Simulation summary

According to SCAN, ordered Zr0.5Ti0.5PdSi2 (Pm, #6) (+2% isotropic strain within the (100) plane) has a calculated energy gap of 0.00 eV. At the HSE06 level, tetragonal double perovskite Sr2CdWO6 shows a calculated energy gap of 4.64 eV. At the mBJ level, KScAg4O4 (I-4m2, #119) shows a calculated energy gap of 1.85 eV. According to HSE06, Sr6CN2Te (P4/mmm, #123) (P = 6 GPa) has a calculated energy gap of 0.68 eV. Experimentally, CsCl (Pm-3m) has a band gap of 8.1 eV. At the HSE06@PBE level, rock-salt CsCl shows a calculated energy gap of 6.17 eV. According to TPSS, Ta2NbMoC4 (C2/m, #12) (-0.75% isotropic strain within the (100) plane) has a calculated energy gap of 0.00 eV. At the LDA level, VSnSe2S2 (P3m1, #156) (-4.5% [1-100] uniaxial strain) shows a calculated energy gap of 0.00 eV. According to PBE, Sn3GeSi2N8 (Pm) (+1.6% biaxial strain in the (010) plane) has a calculated energy gap of 0.88 eV.